Calculated properties

Calculations on breakdown of SiClCH2CHCH2 already adsorbed on Co/Si-terminated CoSi2(110) into CH2CHCH2* and SiCl* with harmonic transition-state theory on r2SCAN+rVV10//rev-vdW-DF2 (remark: the same calculation in rev-vdW-DF2 missed its lab check on barriers; a lower minimum than the products' lies just after the saddle) yield a 300 °C reverse rate constant per site at unit coverages, log10(k/s⁻¹) of 1.2.

Calculations on a Mo vacancy near the amorphous HfO2/monolayer MoS2 interface (interface 1, 3.0 Å into the single-layer MoS2, bonded to 6 S) with HSE06+D3(BJ) (remark: one site in one model; shallow levels aren't counted; includes a wider rearrangement of the stack; the carrier is trapped on other atoms nearby) yield a q_stable at E_F = E_V(monolayer MoS2) of 4 e and a thermodynamically stable charge state q at E_F = E_c of monolayer MoS2 of -2 e.

With a mean-field microkinetic model on rev-vdW-DF2 (worse than guessing on published processes), we obtain for thermal ALD of MoSi2 on Si-terminated hexagonal MoSi2(10-11) from Mo(N(CH3)2)4, then Si3H8 (doses: 10 Pa for 2 s then 100 Pa for 10 s, with 5 s purges) (remark: this model missed its lab check; growth from the precursor alone may be false; the model has no sink for the precursor's carbon, so any that stays limits growth; saturation is unsure, as dense layers rebuild the surface; unlimited, CVD-like growth from an endless supply of gas, with solid C favoured) a net Mo loading per cycle at T = 100 °C of 7.7 atoms/nm² and a net Si loading per cycle at T = 100 °C of 16 atoms/nm².

Calculations on the reaction Pt(CH3)2(CO)2(g) + 5/2 O2(g) → Pt(s) + 2 CO2(g) + 2 CO(g) + 2 H2(g) + H2O(g) with RPBE//rev-vdW-DF2 (remark: this method missed its lab check, putting depositions too far uphill) yield a reaction energy (electronic) of -8.46 eV, a Δ_rG at 200 °C, p_i = 1 bar for every gas of -10.72 eV, a Δ_rG at 300 °C, p_i = 1 bar for every gas of -11.12 eV and a Δ_rG at 400 °C, p_i = 1 bar for every gas of -11.52 eV.

With HSE06 on r2SCAN geometries, we obtain for an O atom (bonded to 1 In and 3 Zn; 3.07 Å from the defect) at an O vacancy (charge 0; the missing O was bonded to 4 Zn; nearest metals Zn at 1.6 Å, Zn at 1.9 Å, Zn at 1.9 Å, Zn at 3.0 Å and In at 3.6 Å) in amorphous In-Ga-Zn oxide (In:Ga:Zn = 1:1:4) (remark: such values missed their lab check; a learned potential made the glass) a ¹⁷O quadrupole coupling C_Q (eQV_zz/h) of -1.75 MHz.

Calculations on CH3CH(ads) → CH2CH(ads) + H(ads) on the Ir(100) surface with optB88-vdW//rev-vdW-DF2 (remark: the same calculation in rev-vdW-DF2 missed its lab check) yield an intrinsic activation energy of the surface step, from the adsorbed reactant of 0.65 eV.

With r2SCAN with HSE06 band edges, we obtain for an As-on-O substitution (As_O) in trigonal YOF (chemical potentials referenced to the elemental phases) (remark: not checked against measurements) a defect formation enthalpy with the Fermi energy at midgap of 9.54 eV and a lowest-formation-energy charge state at midgap of 0.00 e.

With DD-PBE0 on HSE06 geometries, we obtain for a Ti-on-Hf substitution (Ti_Hf) in HfO2 (space group Pca21, No. 29) (charge -2, spin 1, about C1 symmetry, nucleus: Hf with 7 O at 2.06 to 2.28 Å, 3.51 Å from the atom with the most spin) (remark: the electron may be partly the host's own) a ∫(ρ↑ − ρ↓) dV over the atom's Voronoi cell of 0.003 electrons.

Calculations on the reaction Al(EtCp)(CH3)2* → Al(CH3)2* + (EtCp)* on Al/Co-terminated CoAl(110) with r2SCAN+rVV10//rev-vdW-DF2 (remark: the same calculation in rev-vdW-DF2 missed its lab check; an adsorbate's ring lies on the surface, and has nearly left its metal; the energy of spin polarization is rev-vdW-DF2's; only an estimate, as no saddle converged; the slab's lower magnetic state isn't used) yield an intrinsic activation energy of the surface step, from the adsorbed reactant of 0.33 eV.

Calculations on SiHCl3 on GaN(0001) with the top Ga atoms 75% NH2- and 25% NH3-covered (0.95 intact molecules per nm²) with r2SCAN+rVV10 (remark: the slab has an unscreened polarization field) yield a slab deformation energy of 0.00 eV, a distortion energy of the adsorbate, E_dist,ads of 0.00 eV, an interaction term of the adsorption energy, with adsorbate and surface in their deformed geometries of -0.40 eV, a nonlocal correlation contribution to the adsorption energy (dispersion) of -0.27 eV, a ΔE_ZPE on adsorption of 0.01 eV and a highest harmonic vibrational frequency of the adsorbate of 2301 cm⁻¹.

Calculations on zinc blende AlN with Sr on 16.7% of the cation sites and Si on 16.7% of the cation sites (stress-free, one quasi-random Al32Sr8Si8N48 cell) with r2SCAN+rVV10 yield an ECN(Al) of 3.8, an average bond length of Al of 1.903 angstrom, an ECN(Si) of 3.8, an average bond length of Si of 1.784 angstrom, an ECN(Sr) of 4.0 and an average bond length of Sr of 2.366 angstrom.

Calculations on a surface Al atom (bonded to 3 O, and to C of the adsorbate; 0.1 Å below the adsorbate-free surface's top heavy atom) beside intact adsorbed GaMe3 on Al2O3 (amorphous, bare surface) (areal coverage of 0.90 per square nanometer) with HSE06 ΔSCF on r2SCAN+rVV10 geometries (remark: its lab check passed, but had no case like this; one small patch, and a learned potential made the glass; partly dissociated, with a bond stretched by over 18%; its calibration, in a metal, may not carry over; at best metastable, as a reacted form is lower) yield an E_B(Al 2p3/2) (adsorbate-free surface E_vac = 0, calibrated to one experimental line) of 79.22 eV.

Calculations on an O atom (in C12H10Co2O6; bonded to C; 4.1 Å above the adsorbate-free surface's top heavy atom) of reacted dicobalt hexacarbonyl tert-butylacetylene (rearranged) on bare AlN(10-10) (coverage 0.59 per nm²) with r2SCAN on r2SCAN+rVV10 geometries (remark: other products may be lower) yield a ground-state q_Bader(O) of -1.14 e.

With rev-vdW-DF2, we obtain for the band of the O-H stretch of OH bonded to Hf and two Zr (one mode per cell) at the reacting site after the step O-H* + O-HfCl3* → (O)2HfCl2* + HCl (earlier: HfCl4 binds at O-H and loses Cl as HCl) on hydroxylated monoclinic ZrO2(-111), with 4.5 bridging OH per nm² (1.3 nm² cell) (remark: the product may have lower forms) a mean length of the bonds involved in the stretch of 0.977 angstrom.

With G0W0@ωB97X-D3(BJ)//ωB97X-D3(BJ), we obtain for gaseous OsI (name: osmium monoiodide) (remark: not checked against measurements) an ionization energy of occupied level 1, counted from the highest, degenerate levels grouped of 7.5 eV, an ionization energy of occupied level 2, counted from the highest, degenerate levels grouped of 7.7 eV, an ionization energy of occupied level 3, counted from the highest, degenerate levels grouped of 8.5 eV, an ionization energy of occupied level 4, counted from the highest, degenerate levels grouped of 8.8 eV, an ionization energy of occupied level 5, counted from the highest, degenerate levels grouped of 9.4 eV and an ionization energy of occupied level 6, counted from the highest, degenerate levels grouped of 9.8 eV.

Calculations on Tl-substituted Si3Ge (P-4m2, 4.17% of the Si sublattice, dopant concentration 1.5×10²¹ cm⁻³) (ordered alloy, periodic neutral dopants, 2Si+2Ge neighbor site, undoped r2SCAN lattice parameters, site sym. mm2, w/o SOC) with LAK on r2SCAN geometries (remark: not checked against measurements; another form is close in energy, and other methods may prefer it) yield a separation above the conduction band edge of the valley at 0.33 of the way from Γ to Z, undoped host of 0.156 eV and a doping-induced change in the energy of the electron valley at 0.33 along the Γ→Z line above the conduction band edge of 0.006 eV.

Calculations on an O atom (bonded to 4 In; 3.07 Å from the defect) at an O vacancy with one H 4.0 Å away (charge -1; as H on metal; the missing O was bonded to 4 In; the metals nearest to the vacant site are In at 1.7 Å, In at 1.9 Å, In at 2.0 Å, Zn at 3.7 Å and Ga at 3.8 Å) in amorphous 4:1:1 indium-gallium-zinc oxide with LAK on r2SCAN geometries (remark: such values missed their lab check; a learned potential made the glass; metals trap two of the electrons, and in HSE06 such forms are almost never as stable as charge +1) yield a ¹⁷O quadrupole coupling C_Q (eQV_zz/h) of 2.45 MHz.

Calculations on the N-vacancy pair (N_O–V_Zn) in InGaZnO4 (space group P2/m, No. 10) (ordered-cation model, O site with local environment Ga×2, Zn×2, mean 1.99 Å, N↑ − N↓ equivalent to 2 μB at q = +1 and 1 μB at q = 0) with r2SCAN meta-GGA (remark: one charge is never the lowest (negative U); from an extrapolated curve; such barriers missed their lab check, and real ones can be far lower) yield a nonradiative electron capture barrier in the Marcus approximation, charge state +1 before capture of 0.13 eV, a classical hole trapping barrier from configuration-coordinate potential energy curves, defect charge 0 before capture of 0.01 eV and a ΔE_b for h⁺ capture (Marcus), initial charge state 0 of 0.01 eV.

With HSE06 hybrid DFT, we obtain for an Au-on-Al substitution (Au_Al) in ordered Sc0.125Al0.875N (space group Cm, No. 8) (atomically ordered alloy, substitution at the 2a Wyckoff site, 4 neighbouring N atoms, average site–N distance 1.91 Å) (remark: spin-orbit coupling matters here, and is left out; less sure for a partly filled d or f shell; the host's gap may be too narrow) a transition level ε(0/+) measured from the VBM of 1.17 eV, a donor ionization energy (0/+) of 4.18 eV, an acceptor ionization energy (-/0) of 1.91 eV, a transition level ε(-/0) measured down from the CBM of 3.43 eV, a transition level ε(2-/-) measured from the VBM of 2.48 eV and a transition level ε(2-/-) measured down from the CBM of 2.87 eV.

With PBEsol on rescaled r2SCAN geometries, we obtain for oxygen trapped by the nitrogen vacancy in Nb4N3 (space group I4/mmm, No. 139) (ground-state N site, CN of O = 6 Nb, including the cost of creating the vacancy, O delivered from H2O with H2 evolved, N to its elemental state) (remark: not checked against measurements) an energy of solution ΔE_sol (ZPE not included) of 1.39 eV and a solution energy including r2SCAN zero-point energy of 1.16 eV.

Calculations on the reaction Ga(CH3)3(g) → Ga(CH3)2* + CH3* (dissociative adsorption) at the two atoms of one dimer (bare Ge and bare Ge) on Ge(001)-(2×1):Cl surface, apart from the reacting sites (periodic surface cell, 2.56 nm²) with r2SCAN+rVV10 yield a Ga–Ge distance for the bond formed in the reaction, in the product of 2.49 angstrom and a C–Ge distance for the bond formed in the reaction, in the product of 1.96 angstrom.

Calculations on one impact of a neutral 50 eV Ar atom on β-phase Si3N4(0001) with NH2 at 6.0 and NH at 6.0 per nm², following replacement of 4.0 NH2 per nm² with F (incident along the normal, aimed at a point 0.1 Å from the highest Si atom, on a line that passes 0.54 Å from H 0.8 Å above the top and 0.95 Å from N at the top, slab at 0 K) with r2SCAN molecular dynamics (remark: one trajectory, not a mean) yield a kinetic energy of the remaining atoms at the end of the simulation (364 fs) of 6.95 eV, a potential energy change at the end of the simulation (364 fs) of 11.88 eV and a final energy loss to the surrounding solid through damping after 364 fs of 26.18 eV.

With r2SCAN meta-GGA, we obtain for an O atom (bonded to 2 Ga and 2 Zn; to 2 Ga and 1 Zn without the defect; 3.94 Å from the defect) at an O vacancy (charge +2; the missing O was bonded to 2 Ga and 1 Zn; nearest metals Zn at 2.0 Å, Ga at 2.2 Å, Ga at 2.9 Å, Zn at 3.3 Å and Ga at 3.5 Å) in amorphous Ga-Zn oxide (Ga:Zn = 1:1) (remark: such values missed their lab check; a learned potential made the glass; the sign means little, as η is near 1) a ¹⁷O quadrupole coupling C_Q (eQV_zz/h) of 3.69 MHz and an EFG tensor asymmetry of 0.98.

Calculations on the etch step *InBr + Br2(g) → *InBr-Br + Br (on 1 P), where Br is shared with In (Br2 splitting its Br-Br bond; once the site has reacted with 1 Br2) on bare InP(110) (1.47 nm² cell) with RPBE//r2SCAN+rVV10 (remark: not checked against measurements; a higher saddle may lie on the way; a lower path may exist; the saddle covers only a later part of the step) yield a ΔE‡ relative to the initial state of 0.68 eV and a transition-state energy relative to the separated reactants of -0.85 eV.